HSE06 hybrid DFT run on Ni6Zn2C [Fm-3m], (111) surface, 8.3 Å film (remark: doubtful: it includes the strain energy of another functional's geometry) finished: surface energy = 2.06 J/m2
DFT (PBEsol) run on TlHgCsCl6 [P312], (11-20) surface plane, film thickness 3.4 Å finished: surface energy = 0.08 J/m2
PET-OMAD-S (machine-learned potential) run on SrCaAuZn [Amm2], (010) surface, 4.3 Å film finished: surface energy = 0.53 J/m2
r²SCAN+SOC run on Cu2CaGe [P63/mmc], (10-10) surface plane, film thickness 3.6 Å (remark: doubtful: it includes the strain energy of another functional's geometry) finished: surface energy = 1.34 J/m2
r2SCAN meta-GGA run on Lu2O3 [R-3c], (10-11) surface plane, film thickness 9.2 Å finished: surface energy = 1.96 J/m2
PET-OMAD-S (machine-learned potential) run on AuMoTi2 [Fm-3m], (110) surface plane, film thickness 6.7 Å finished: surface energy = 2.08 J/m2
DFT (PBEsol) run on rhombohedral CeBaO3, (11-20) surface plane, film thickness 6.2 Å finished: surface energy = 0.79 J/m2
DFT (PBEsol) run on Nb2ScO6 [P21/c], (010) surface plane, film thickness 7.1 Å finished: surface energy = 0.96 J/m2
MEAM (force field) run on Mn2Fe2Co [R3m], (11-20) surface, 3.6 Å film finished: surface energy = 1.98 J/m2
r2SCAN meta-GGA run on NbZr2HfN4 [R-3m], (11-20) surface plane, film thickness 6.4 Å finished: surface energy = 2.70 J/m2
r²SCAN+SOC run on SnSb3 [R-3m], (10-11) surface, 12.3 Å film (remark: doubtful: it includes the strain energy of another functional's geometry) finished: surface energy = 0.33 J/m2
mBEEF run on Mg4La2PtCu [Amm2], (010) surface, 10.8 Å film (remark: doubtful: it includes the strain energy of another functional's geometry) finished: surface energy = 0.96 J/m2
r2SCAN meta-GGA run on Li2Ba2SbBi [P-6m2], (11-20) surface, 9.8 Å film finished: surface energy = 0.65 J/m2
HSE06 hybrid DFT run on Y8C4Bi [C2/m], (110) surface plane, film thickness 3.5 Å (remark: doubtful: it includes the strain energy of another functional's geometry) finished: surface energy = 0.99 J/m2
HSE06 hybrid DFT run on D019 AlNi3, (10-10) surface plane, film thickness 8.7 Å (remark: doubtful: it includes the strain energy of another functional's geometry) finished: surface energy = 1.82 J/m2
WC run on CrAgBaTe3 [P21/m], (001) surface plane, film thickness 9.5 Å (remark: doubtful: it includes the strain energy of another functional's geometry) finished: surface energy = 0.46 J/m2
HISS run on VMo2 [P21/m], (010) surface, 10.9 Å film (remark: doubtful: it includes the strain energy of another functional's geometry) finished: surface energy = 3.39 J/m2
HSE06 hybrid DFT run on ordered Ba0.5Sr0.5 [Fd-3m], (110) surface plane, film thickness 10.1 Å (remark: doubtful: it includes the strain energy of another functional's geometry) finished: surface energy = 0.31 J/m2
AM05 run on Sc5YS6 [C2/m], (010) surface plane, film thickness 5.5 Å (remark: doubtful: it includes the strain energy of another functional's geometry) finished: surface energy = 1.12 J/m2
DFT (PBEsol) run on GaNi2V [I4/mmm], (100) surface plane, film thickness 5.9 Å finished: surface energy = 2.16 J/m2
rev-vdW-DF2 run on Cd3Zn3S4Se2 [C2], (100) surface, 18.1 Å film (remark: doubtful: it includes the strain energy of another functional's geometry) finished: surface energy = 0.47 J/m2
DFT (PBEsol) run on Ca5SrS6 [C2/m], (010) surface plane, film thickness 12.1 Å finished: surface energy = 1.03 J/m2
optB88-vdW run on Ga3RhCa [I4mm], (100) surface plane, film thickness 8.4 Å (remark: doubtful: it includes the strain energy of another functional's geometry) finished: surface energy = 0.97 J/m2
DFT (PBEsol) run on Pt4Co3Fe2 [C2/m], (001) surface plane, film thickness 15.0 Å finished: surface energy = 2.67 J/m2